Simulation summary

[PBEsol] RhSm2Ca5 (R-3m, #166): shear modulus of elasticity = 9 GPa, Young's modulus = 23 GPa
[r2SCAN+rVV10] WHgAsPSe2 (P3m1, #156): net spin moment = 0.00 μ_B/atom
[PBEsol, harmonic] Li3Ti5O8 (C2): lowest Γ-point optical phonon frequency (PBEsol, negative if imaginary) = -47 cm^-1, PBEsol maximum zone-center phonon frequency without the nonanalytic term = 562 cm^-1, min ωph(q) over cell-doubling q (PBEsol, < 0 if imaginary) = -59 cm^-1, most negative imaginary-mode wavenumber calculated with the PBEsol functional (0 if none) = -77 cm^-1, maximum phonon frequency (PBEsol) = 580 cm^-1
[r²SCAN] Al2MgSiN4 (I-42m, #121): formation energy = -1.47 eV per atom